diamond cubic Si (Fd-3m), S on Si's site next to interstitial F, charge 0, spin 1/2, about Cs symmetry, nucleus: Si with 1 S at 2.31 Å and 3 Si at 2.33 to 2.36 Å, with the most spin, mean of 2 alike | HSE06 (remark: probably depends on the cell's size; sensitive to the k-mesh; the isotropic part lacks core polarization) | ²⁹Si Fermi contact term -7.82 MHz | axial spin-dipolar term b of the ²⁹Si A-tensor (A∥ = a_iso + 2b) -6.41 MHz
4H-SiC, Se incorporated on the C sublattice, 4H polytype, charge +1, spin 1/2, on the hexagonal site of C, about Cs symmetry, nucleus: Si with 3 C at 1.84 Å and 1 Se at 2.35 Å, with the most spin | DD-PBE0 on HSE06 geometries (remark: the isotropic part lacks core polarization) | ²⁹Si Fermi contact term -55.8 MHz | axial spin-dipolar term b of the ²⁹Si A-tensor (A∥ = a_iso + 2b) -31.5 MHz